Computed values

Task: estimate the r²SCAN result for Rh₂SrZn₂ (space group I4/mmm).
Answer: Vzz at the Sr nucleus 2.55 ×10²¹ V/m², EFG asymmetry parameter η at the Sr site 0.00, magnitude of CQ(Sr) 18.8 MHz, position of the highest-frequency peak in the strontium NQR spectrum 3.14 MHz, Vzz at the Rh nucleus 3.31 ×10²¹ V/m² and EFG asymmetry parameter η at the Rh site 0.00